Computed values

With r²SCAN, we obtain for orthorhombic intermetallic SrZn2 in Imma, orthorhombic (using the SrAl2 cell parameters) an electron-phonon coupling constant λ of 0.733 and an electrons' mean free path at 300 K of 3.416 nm.